According to PBEsol+D3(BJ), a nanosheet of Lu2CCl2 [R-3m, no. 166] (2L) has an IP of 5.73 eV. According to r2SCAN+D3(BJ)-ATM, a neutral vanadium monovacancy (v_{V}) (next to 13 V and 1 Zn) in V7Zn [R-3m, no. 166] (32-atom supercell) has a DOS within ~0.4 eV of EF of 1.173 states/eV per atom.